Simulation summary

We ran PBE0-D3(BJ) on the gas-phase reaction AlMe2(nBu) → AlHMe2 + C4H8 (C4H8: 1-butene) (remark: not checked against measurements) and found that its molar enthalpy of reaction, Δ_rH_m, at 298 K is 129.1 kJ mol⁻¹ and its entropy of reaction at 298 K and 1 bar is 173 J/(mol K).

We ran ωB97M-V//ωB97X-D3(BJ) on the gas-phase reaction HN(CH3)2 + cyclo[NHSiH2NHSiH2] → CH3N(CH3)SiH2NHSiH2NH2 (second reactant: a molecular model of a silazane ring of two Si; surface modeled: silicon nitride) (remark: not checked against measurements; a structure keeps a stray imaginary mode) and found that its H(products) − H(reactants) at 298 K is -95.5 kJ mol⁻¹, its ΔG_rxn (100 °C, 1 bar) is -43.9 kJ mol⁻¹, its ΔG_rxn (200 °C, 1 bar) is -29.2 kJ mol⁻¹, its ΔG_rxn (300 °C, 1 bar) is -14.6 kJ mol⁻¹ and its ΔG_rxn (400 °C, 1 bar) is -0.1 kJ mol⁻¹.

When the gas-phase reaction Hf(MeCp)2Me(OMe) → Hf(MeCp)2HMe + HCHO is calculated with ωB97M(2)//PBE0-D3(BJ) (remark: not checked against measurements), the molar enthalpy of reaction, Δ_rH_m, at 298 K is 232.9 kJ mol⁻¹.

When the gas-phase reaction Hf(NEt2)(OMe)3 → Hf(NHEt)(OMe)3 + C2H4 is calculated with ωB97M(2)//PBE0-D3(BJ) (remark: not checked against measurements), the molar enthalpy of reaction, Δ_rH_m, at 298 K is 80.4 kJ mol⁻¹.

When the gas-phase reaction in which the acetylacetonate complex Ir(acac)(CO) oxidatively adds CH3OH to afford IrH(CH3O)(acac)(CO) (acac: acetylacetonate) is calculated with r2SCAN-D4//ωB97X-D3(BJ) (remark: the same calculation in ωB97M-V missed its lab check on transition metals' reaction enthalpies), the H(products) − H(reactants) at 298 K is -141.6 kJ mol⁻¹.

When gas-phase NH3 activation by Pt(CH3)2(CO) through oxidative addition to yield PtH(CH3)2(NH2)(CO) is calculated with CCSD(T)//ωB97X-D3(BJ) (remark: the same calculation in ωB97M-V missed its lab check on transition metals' reaction enthalpies; a species has a lower, rearranged form), the H(products) − H(reactants) at 298 K is 33.4 kJ mol⁻¹.

When the gas-phase reaction Al(iPr-amd)Cl2 → Al(CH3)Cl2 + CH3CH(CH3)NC(CH3)NCHCH3 (iPr-amd: N,N'-diisopropylacetamidinate) is calculated with rev-vdW-DF2//PBE0-D3(BJ) (remark: not checked against measurements), the 298 K enthalpy of reaction is 268.5 kJ mol⁻¹.

When gas-phase HCl activation by NiCl2 through oxidative addition to yield NiHCl3 is calculated with CCSD(T)//ωB97X-D3(BJ) (remark: the same calculation in ωB97M-V missed its lab check on transition metals' reaction enthalpies; a species has a lower, rearranged form), the H(products) − H(reactants) at 298 K is 203.4 kJ mol⁻¹.

When the gas-phase ligand exchange IrCl3 + Al(CH3)3 → Ir(CH3)Cl2 + Al(CH3)2Cl is calculated with PW6B95-D3(BJ)//ωB97X-D3(BJ) (remark: not checked against measurements; strong spin-orbit coupling is left out), the H(products) − H(reactants) at 298 K is -161.2 kJ mol⁻¹.

We ran ωB97M(2)//PBE0-D3(BJ) on the gas-phase reaction Ti(NHtBu)4 → Ti(NH2)(NHtBu)3 + Me2C=CH2 (remark: not checked against measurements) and found that its molar enthalpy of reaction, Δ_rH_m, at 298 K is 71.2 kJ mol⁻¹.

When the gas-phase reaction Si(OMe)4 + NH3 → Si(NH2)(OMe)3 + MeOH is calculated with PBE0-D3(BJ) (remark: not checked against measurements), the molar enthalpy of reaction, Δ_rH_m, at 298 K is 45.3 kJ mol⁻¹ and the entropy of reaction at 298 K and 1 bar is 30 J/(mol K).

When the gas-phase reaction SiMe3(NMe2) + NH3 → SiMe3(NH2) + HNMe2 is calculated with ωB97M(2)//PBE0-D3(BJ) (remark: not checked against measurements), the molar enthalpy of reaction, Δ_rH_m, at 298 K is 1.5 kJ mol⁻¹.

We ran r2SCAN-D4//ωB97X-D3(BJ) on MoF6 + (CH3)3CNH2 → Mo((CH3)3CNH)F5 + HF (protonolysis, gas phase) (remark: the same calculation in ωB97M-V missed its lab check on transition metals' reaction enthalpies) and found that its H(products) − H(reactants) at 298 K is 16.0 kJ mol⁻¹.

We ran PBE0-D3(BJ) on the gas-phase reaction CH3C(NH)NH2 → CH2C(NH)NH2 + H (remark: not checked against measurements) and found that its 298 K enthalpy of reaction is 385.4 kJ mol⁻¹ and its entropy of reaction at 298 K and 1 bar is 112 J/(mol K).

We ran r2SCAN-D4//ωB97X-D3(BJ) on the gas-phase protolysis Ru(EtCp)2 + HCl → Ru(EtCp)Cl + EtCpH (EtCpH: 1-ethylcyclopentadiene) (remark: the same calculation in ωB97M-V missed its lab check on transition metals' reaction enthalpies) and found that its H(products) − H(reactants) at 298 K is 180.1 kJ mol⁻¹.

When the gas-phase reaction Si(nPr)Cl3 + NH3 → SiCl3(NH2) + C3H8 is calculated with CCSD(T)//PBE0-D3(BJ), the molar enthalpy of reaction, Δ_rH_m, at 298 K is -51.7 kJ mol⁻¹.